First-principles data

* amorphous InGaO_x (In/Ga = 2/1), In atom (bonded to 6 O; 2.75 Å from the defect) at interstitial H (charge +1; as a hydroxyl; nearest metals In at 2.3 Å, In at 2.6 Å, In at 2.7 Å, In at 2.7 Å and Ga at 3.0 Å): r²SCAN (remark: not checked against measurements; a learned potential made the glass; without the cell's charged background, about 0.2 eV higher per unit of positive charge; with the core hole its sign may differ) initial-state In 1s binding-energy shift (relative to its element's mean in the defect-free film) 0.39 eV, initial-state In 1s binding-energy shift (relative to the same atom without the defect) 0.13 eV
* amorphous In-Ga-Zn-O (In:Ga:Zn = 2:1:3), In atom (neighbours O at 2.04, 2.15, 2.22 and 2.24 Å; H at 1.78 Å; nearest metal Ga at 3.07 Å; 1.78 Å from the defect) at an O vacancy holding one H (charge -1; as H on metal; the missing O was bonded to 2 In and 1 Ga; nearest metals In at 1.9 Å, Ga at 1.9 Å, In at 2.4 Å, Zn at 2.6 Å and Zn at 3.3 Å): r²SCAN (remark: not checked against measurements; a learned potential made the glass; it may ionize in a larger cell; metals trap two of the electrons, and in HSE06 such forms are almost never as stable as charge +1; without the cell's charged background, about 0.2 eV higher per unit of positive charge; with the core hole its sign may differ) initial-state In 1s binding-energy shift (relative to its element's mean in the defect-free film) -0.22 eV, initial-state In 1s binding-energy shift (relative to the same atom without the defect) -0.15 eV
* amorphous InZnO_x (In/Zn = 2/1), In atom (bonded to 5 O; 2.84 Å from the defect) at an O vacancy (charge +2; the missing O was bonded to 3 In; nearest metals In at 2.1 Å, In at 2.5 Å, In at 2.8 Å, Zn at 3.0 Å and Zn at 3.3 Å): r²SCAN (remark: not checked against measurements; a learned potential made the glass; includes a lasting rearrangement of the glass; without the cell's charged background, about 0.2 eV higher per unit of positive charge; with the core hole its sign may differ) initial-state In 1s binding-energy shift (relative to its element's mean in the defect-free film) -0.14 eV, initial-state In 1s binding-energy shift (relative to the same atom without the defect) 0.22 eV
* non-crystalline In2O3, In atom (bonded to 6 O; 2.64 Å from the defect) at interstitial H (charge +1; as a hydroxyl; nearest metals In at 2.5 Å, In at 2.6 Å, In at 2.7 Å, In at 2.8 Å and In at 3.0 Å): r²SCAN (remark: not checked against measurements; a learned potential made the glass; without the cell's charged background, about 0.2 eV higher per unit of positive charge; with the core hole its sign may differ) initial-state In 1s binding-energy shift (relative to its element's mean in the defect-free film) 0.10 eV, initial-state In 1s binding-energy shift (relative to the same atom without the defect) 0.23 eV
* amorphous InGaO_x (In/Ga = 3/1), In atom (bonded to 5 O and 1 H; to 7 O without the defect; 2.28 Å from the defect) at an O vacancy holding one H (charge +1; as H on metal; the missing O was bonded to 4 In; nearest metals In at 1.9 Å, In at 2.3 Å, In at 2.6 Å, In at 2.8 Å and In at 3.3 Å): r²SCAN (remark: not checked against measurements; a learned potential made the glass; without the cell's charged background, about 0.2 eV higher per unit of positive charge; with the core hole its sign may differ) initial-state In 1s binding-energy shift (relative to its element's mean in the defect-free film) 0.18 eV, initial-state In 1s binding-energy shift (relative to the same atom without the defect) 0.00 eV
* amorphous InZnO_x (In/Zn = 1/1), In atom (bonded to 5 O; 3.43 Å from the defect) at interstitial H (charge +1; as a hydroxyl; nearest metals Zn at 2.5 Å, Zn at 2.5 Å, In at 2.7 Å, In at 3.0 Å and In at 3.0 Å): r²SCAN (remark: not checked against measurements; a learned potential made the glass; without the cell's charged background, about 0.2 eV higher per unit of positive charge; with the core hole its sign may differ) initial-state In 1s binding-energy shift (relative to its element's mean in the defect-free film) 0.04 eV, initial-state In 1s binding-energy shift (relative to the same atom without the defect) 0.01 eV
* amorphous In-Ga oxide (In:Ga = 1:5), In atom (bonded to 6 O; 3.67 Å from the defect) at interstitial H (charge +1; as a hydroxyl; nearest metals Ga at 2.4 Å, In at 2.6 Å, Ga at 2.7 Å, Ga at 2.9 Å and Ga at 3.0 Å): r²SCAN (remark: not checked against measurements; a learned potential made the glass; without the cell's charged background, about 0.2 eV higher per unit of positive charge; with the core hole its sign may differ) initial-state In 1s binding-energy shift (relative to its element's mean in the defect-free film) -0.53 eV, initial-state In 1s binding-energy shift (relative to the same atom without the defect) 0.04 eV
* amorphous In-Ga-Zn-O (In:Ga:Zn = 1:1:4), In atom (with a share of the trapped electrons; neighbours O at 2.06, 2.09 and 2.13 Å; nearest metal Zn at 2.72 Å; 1.82 Å from the defect) at an O vacancy holding one H (charge -1; as H on metal; the missing O was bonded to 1 In and 2 Zn; nearest metals Zn at 1.6 Å, Zn at 1.8 Å, In at 1.8 Å, Zn at 2.8 Å and In at 2.9 Å): r²SCAN (remark: not checked against measurements; a learned potential made the glass; metals trap two of the electrons, and in HSE06 such forms are almost never as stable as charge +1; without the cell's charged background, about 0.2 eV higher per unit of positive charge; with the core hole its sign may differ) initial-state In 1s binding-energy shift (relative to its element's mean in the defect-free film) -0.13 eV, initial-state In 1s binding-energy shift (relative to the same atom without the defect) -0.18 eV
* amorphous InZnO_x (In/Zn = 5/1), In atom (bonded to 5 O; to 6 O without the defect; 2.06 Å from the defect) at an O vacancy (charge +2; the missing O was bonded to 3 In; nearest metals In at 2.1 Å, In at 2.1 Å, In at 2.7 Å, Zn at 3.0 Å and In at 3.8 Å): r²SCAN (remark: not checked against measurements; a learned potential made the glass; without the cell's charged background, about 0.2 eV higher per unit of positive charge; with the core hole its sign may differ) initial-state In 1s binding-energy shift (relative to its element's mean in the defect-free film) 0.08 eV, initial-state In 1s binding-energy shift (relative to the same atom without the defect) 0.08 eV
* amorphous In-Ga-Zn-O (In:Ga:Zn = 2:1:2), In atom (with a share of the trapped electrons; neighbours O at 2.06, 2.21 and 2.33 Å; nearest metal Ga at 2.70 Å; 2.45 Å from the defect) at interstitial H (charge -1; as a hydroxyl; nearest metals Zn at 2.3 Å, Zn at 2.4 Å, In at 2.4 Å, Zn at 2.5 Å and Ga at 3.3 Å): r²SCAN (remark: not checked against measurements; a learned potential made the glass; it may ionize in a larger cell; metals trap two of the electrons, and in HSE06 such forms are almost never as stable as charge +1; without the cell's charged background, about 0.2 eV higher per unit of positive charge; with the core hole its sign may differ) initial-state In 1s binding-energy shift (relative to its element's mean in the defect-free film) 0.15 eV, initial-state In 1s binding-energy shift (relative to the same atom without the defect) -0.20 eV
* amorphous In-Ga-Zn-O (In:Ga:Zn = 2:1:1), In atom (bonded to 6 O; 3.95 Å from the defect) at an O vacancy holding two H (charge 0; as two H on metals; the missing O was bonded to 1 In, 2 Ga and 1 Zn; nearest metals Ga at 1.7 Å, Zn at 1.8 Å, In at 2.2 Å, Ga at 3.1 Å and In at 3.7 Å): r²SCAN (remark: not checked against measurements; a learned potential made the glass; with the core hole its sign may differ) initial-state In 1s binding-energy shift (relative to its element's mean in the defect-free film) -0.41 eV, initial-state In 1s binding-energy shift (relative to the same atom without the defect) -0.29 eV
* amorphous InGaO_x (In/Ga = 1/2), In atom (bonded to 6 O; to 5 O without the defect; 3.08 Å from the defect) at interstitial H (charge -1; as a hydroxyl; nearest metals Ga at 2.3 Å, Ga at 2.5 Å, In at 2.5 Å, Ga at 2.9 Å and In at 3.0 Å): r²SCAN (remark: not checked against measurements; a learned potential made the glass; metals trap two of the electrons, and in HSE06 such forms are almost never as stable as charge +1; includes a lasting rearrangement of the glass; without the cell's charged background, about 0.2 eV higher per unit of positive charge; with the core hole its sign may differ) initial-state In 1s binding-energy shift (relative to its element's mean in the defect-free film) 0.43 eV, initial-state In 1s binding-energy shift (relative to the same atom without the defect) 0.70 eV
* amorphous In-Ga-Zn-O (In:Ga:Zn = 5:1:6), In atom (bonded to 4 O; to 5 O without the defect; 2.33 Å from the defect) at an O vacancy with one H 3.2 Å away (charge -1; as H on metal; the missing O was bonded to 1 In, 1 Ga and 1 Zn; the metals nearest to the vacant site are In at 1.7 Å, In at 2.0 Å, In at 2.3 Å, Zn at 2.3 Å and Zn at 3.7 Å): r²SCAN (remark: not checked against measurements; a learned potential made the glass; the structure isn't a minimum in HSE06; metals trap two of the electrons, and in HSE06 such forms are almost never as stable as charge +1; without the cell's charged background, about 0.2 eV higher per unit of positive charge; with the core hole its sign may differ) initial-state In 1s binding-energy shift (relative to its element's mean in the defect-free film) 0.38 eV, initial-state In 1s binding-energy shift (relative to the same atom without the defect) 0.03 eV
* amorphous In-Ga-Zn-O (In:Ga:Zn = 5:1:3), In atom (neighbours O at 2.12, 2.12, 2.16, 2.19, 2.33 and 2.46 Å; nearest metal Zn at 3.23 Å; 3.67 Å from the defect) at interstitial H (charge +1; as a hydroxyl; nearest metals Ga at 2.3 Å, In at 2.5 Å, Ga at 2.8 Å, In at 2.9 Å and Zn at 3.0 Å): r²SCAN (remark: not checked against measurements; a learned potential made the glass; includes a lasting rearrangement of the glass; without the cell's charged background, about 0.2 eV higher per unit of positive charge; with the core hole its sign may differ) initial-state In 1s binding-energy shift (relative to its element's mean in the defect-free film) -0.18 eV, initial-state In 1s binding-energy shift (relative to the same atom without the defect) -0.61 eV
* amorphous In-Ga-Zn-O (In:Ga:Zn = 1:3:6), In atom (bonded to 6 O; 3.83 Å from the defect) at an O vacancy (charge +2; the missing O was bonded to 1 Ga and 2 Zn; nearest metals Zn at 2.3 Å, Zn at 2.4 Å, Ga at 2.5 Å, Zn at 2.9 Å and Ga at 3.0 Å): r²SCAN (remark: not checked against measurements; a learned potential made the glass; without the cell's charged background, about 0.2 eV higher per unit of positive charge; with the core hole its sign may differ) initial-state In 1s binding-energy shift (relative to its element's mean in the defect-free film) 0.22 eV, initial-state In 1s binding-energy shift (relative to the same atom without the defect) 0.24 eV
* low-density amorphous InGaZnO4 (5.53 g/cm³), In atom (neighbours O at 2.07, 2.09, 2.14 and 2.27 Å; H at 1.98 Å; nearest metal Zn at 3.17 Å; 1.98 Å from the defect) at an O vacancy with one H 2.6 Å away (charge -1; as H on metal; the missing O was bonded to 2 In and 1 Zn; the metals nearest to the vacant site are In at 1.5 Å, In at 1.9 Å, Zn at 3.3 Å, Zn at 3.4 Å and Zn at 3.5 Å): r²SCAN (remark: not checked against measurements; a learned potential made the glass; the structure isn't a minimum in HSE06; metals trap two of the electrons, and in HSE06 such forms are almost never as stable as charge +1; without the cell's charged background, about 0.2 eV higher per unit of positive charge; with the core hole its sign may differ) initial-state In 1s binding-energy shift (relative to its element's mean in the defect-free film) 0.23 eV, initial-state In 1s binding-energy shift (relative to the same atom without the defect) -0.30 eV